Simulation summary

crystal & space group & system & functional & remark & result \\
\hline
indium(II) sulfide (InS) & - & nanosheet & rSCAN & - & average electron effective mass 0.25 m_e \\
TaVMo2O11 & R3m & sheet, 2 layers & r2SCAN+D3(BJ) & - & theoretical band gap 1.3 eV \\
Ag4ZnIn2 & C2/m & - & PET-OMat-S (machine-learned potential) & - & enthalpy of formation 0.0 eV atom⁻¹ \\
Ba4Cu3Zn & Pmm2 & - & HSE & - & V/N 36 Å^3/atom \\
Ca3Ni2Sn4 & C2/m & Al substitutional on Sn (9-fold site), site fraction 1/16 & r²SCAN & - & unit cell dimension a 11.18 Å; lattice constant b 4.546 Å; lattice constant c 8.657 Å; mean distance between the dopant and the closest atom 2.301 Å; ΔV/V (per-atom volumes) -0.868 % \\
D019 WIr3 & - & (10-10) surface plane, 4.8 Å thick & HSE & doubtful & electronic density of states near the Fermi level (within about 0.2 eV) 0.745 states/eV per atom \\
Cu3Au-type VPt3 & - & - & PBEsol+DMFT & - & maximum dynamically screened moment of a d shell in the paramagnetic state 1.296 μ_B; maximum equal-time d-shell moment 2.189 μ_B; quasiparticle mass enhancement factor m*/mb 2.023 \\
HfAuAl & P-6m2 & neutral vacant Al site, 36-site supercell & r²SCAN & - & average outward displacement of the defect's nearest neighbors -0.136 Å; largest host-atom relaxation distance 0.195 Å \\
D022 tantalum trialuminide & - & Zr substitutional on Ta, site fraction 1/9 & rev-vdW-DF2 & doubtful: it includes the strain energy of another functional's geometry & ΔE_sub -0.7 eV \\
Au8CuGe2 & C2/m & (010) surface, 10.6 Å film & GGA-PBEsol & - & E_surf 1.0 J/m^2 \\
HfIr6Ga5 & Immm & neutral H interstitial, 24-atom cell & r²SCAN & - & electronic density of states near the Fermi level (within about 0.4 eV) 0.244 states/eV per atom \\
VCuAl & I4mm & - & r²SCAN & - & unit cell dimension a 2.712 Å; lattice constant c 10.66 Å \\